| Compound | Space group | Case | Functional | Remark | Result |
|---|---|---|---|---|---|
| Si | No. 227 | intrinsic stacking fault (ISF) on (111), with 10×10²⁰ free holes per cm³ | PBEsol on r2SCAN geometries | not checked against measurements | fault energy per unit area 24.5 mJ/m² |
| fcc Cu(111) / Pnma Rh2Si(010) junction | - | listed from the bottom up, matched at 14:2 surface cells, strained by up to 2.7%, close-packed rows parallel | PBEsol + Landauer transport | the same calculation in r2SCAN missed its lab check on sharp joins of pure metals; an idealized interface | Sharvin-corrected specific resistance 2.01 fΩ m²; average reflection probability R for electrons incident from the lower Cu side 74.3 %; mean electron reflection probability, upper Rh2Si side 40.3 %; G/A (Landauer) 0.2854 ×10¹⁵ S/m² |
| (101)-oriented SiO2 in the alpha-cristobalite phase with 4.9 surface F atoms per nm² | - | etch step (*O)SiF3 + HF(g) + HF(g) → *OH + HF(g) + SiF4(g) (HF breaking the last Si-O back bond, with a second HF as the proton's relay; once the site has reacted with 2 HF), 1.63 nm² cell | RPBE//r2SCAN+rVV10 | r2SCAN+rVV10 missed its lab check on barriers; a lower adsorbed state, with the proton already passed, may exist | barrier height ΔE‡ above the adsorbed pre-reaction complex 1.53 eV |
| rhombohedral LaAlO3 | - | Sb dopant on a La site, with the pure elements as reservoirs | HSE | a hybrid suits this metal reservoir poorly; not checked against measurements | formation energy for E_F in the middle of the band gap 7.47 eV; defect charge state q (E_F at midgap) 0.00 e; defect formation energy at the valence band maximum (q = +2) 4.55 eV; defect formation energy at the valence band maximum (q = 0) 7.47 eV |
| rearranged bare (010)-oriented beta-Ga2O3 surface that has adsorbed 15.3 × 10¹⁴ HF molecules/cm² | - | 1.37 nm² cell | r2SCAN+rVV10 | a rebuilt layer, which a real surface needn't reach; from a provisional projection | average F–Ga ICOHP of added F bonded to 2 Ga -4.35 eV; mean BO(F–Ga) by ICOBI, added F bonded to 2 Ga 0.37 |
| Al(CH3)3 adsorbed on (110)-oriented, Al/Ni-terminated NiAl after prior adsorption of 7.5 CH3 per nm² | - | 0.94 nm² cell | optB88-vdW//rev-vdW-DF2 | the same calculation in rev-vdW-DF2 missed its lab check on clean surfaces; it binds differently on the clean surface | ΔE_ads relative to the clean surface (positive = weaker adsorption) 0.20 eV |
| two-atom system of uncharged B and Al in free space | - | lowest electronic state found, relative to the separate atoms | scalar-relativistic r2SCAN | not checked against measurements | pair potential V(r) at r = 1.3 Å 6.773 eV; pair potential V(r) at r = 1.4 Å 3.396 eV; pair potential V(r) at r = 1.5 Å 1.062 eV; pair potential V(r) at r = 1.6 Å -0.485 eV; pair potential V(r) at r = 1.8 Å -2.020 eV |
| amorphous Si3N4 surface with 4.3 NH2 and 4.3 NH groups per nm² | - | surface N atom (bonded to 2 H and Si, and to Hf of the adsorbate; donating an H bond to N; level with the adsorbate-free surface's top heavy atom) beside the adsorbed product of the step N-H* + HfCl4 → N-HfCl3* + HCl, coverage 0.86 per nm² | r2SCAN ΔSCF on r2SCAN+rVV10 geometries | its lab check passed, but had no case like this; one small patch, and a learned potential made the glass; the surface is metastable, as it has a lower form; the product may have lower forms | N 1s XPS peak position on a binding-energy scale zeroed at the adsorbate-free surface's vacuum level and calibrated with one measured line 403.28 eV; N 1s binding energy shift relative to the substrate peak 2.26 eV; initial-state component of the N 1s binding energy shift with respect to the substrate line 1.55 eV; final-state (screening) contribution to the N 1s binding energy shift from the substrate line 0.71 eV |